Compound & Symmetry & System & Theory & Remark & Result \\
\hline
MAX-phase Ti$_{2}$GaN & - & (10$\bar{1}$0) surface, 5.2 Å film & GGA-PBEsol & - & work function 4.3 eV \\
HfSTe & - & substitutional tin impurity at the hafnium site (12-fold site) in a sheet, 1 in 12 & r²SCAN & - & lattice parameter along the a axis 3.789 Å; b lattice parameter 6.641 Å; thickness between the outermost atoms 3.772 Å; doped-site bond distance d$_{avg}$, averaged over the 2 nearest neighbours 2.693 Å; relative change in area per atom 1.216 % \\
Cs2MoCl4I2 & I4/mmm & - & LC-ωPBE & - & calculated occupied-unoccupied gap 6.777 eV; largest local magnetic moment (spin contribution) 1.586 μ_B \\
Ru$_{3}$RhCo$_{3}$ & R3m, no. 160 & (11$\bar{2}$0) surface, 6.5 Å film & vdW-DF2 & - & work function 4.5 eV \\
MgCd$_{2}$O$_{3}$ & Cc, no. 9 & - & HSE & - & atomic volume 15 Å³ per atom \\
chalcopyrite CuGaS$_{2}$ & I$\bar{4}$2d, no. 122 & substitutional tin impurity at the gallium site, 1 in 8 & HSE & doubtful: it includes the strain energy of another functional's geometry & ΔE$_{sub}$ 2.3 eV \\
AgCd$_{2}$AlSe$_{4}$ & I$\bar{4}$2m, no. 121 & (100) surface, 6.0 Å film & r²SCAN & - & ionisation energy 6.0 eV \\
Ti3GaCN & P-3m1 & - & HSE & - & near-Fermi-level density of states (DOS, window half-width ≈ 0.4 eV) 0.319 states/eV per atom \\
VCr$_{7}$Fe & Fmm2, no. 42 & - & r²SCAN & - & average bond length from Fe to its 8 closest atoms 2.470 Å \\
MgNiSi & Pnma & (010) surface, 9.9 Å film & DFT-LDA & - & near-Fermi-level density of states (DOS, window half-width ≈ 0.2 eV) 0.433 states/eV per atom \\
HfIn$_{2}$ & Cmmm, no. 65 & (010) surface, 13.5 Å film & HSE & doubtful: it includes the strain energy of another functional's geometry & surface energy γ 1.2 J/m2 \\
antifluorite K$_{2}$IrBr$_{6}$ & - & (111) surface, 5.9 Å film & HISS+SOC & - & calculated E$_{g}$ 0.0 eV \\